Calculated properties

Calculations on Ca2In2S5 [P-3m1] with HSE06+D3 yield a calculated band gap of 1.7 eV. Calculations on CaZrBi2 [R-3m] (-2.4% uniaxial strain along [1-100]) with DFT-PBEsol (remark: without LO-TO splitting) yield a top optical phonon of 185 cm-1. With DFT-PBEsol, we obtain for Ba2ZrTiN4 [P4mm] (-1.2% biaxial strain in the (001) plane) a calculated band gap of 0.7 eV. Calculations on La2C [P-3m1] with DFT (r2SCAN) yield a resistivity times mean free path, ρλ (in the basal plane) of 23.01 10⁻¹⁶ Ω m² and a resistivity times mean free path, ρλ (along c) of 28.03 10⁻¹⁶ Ω m².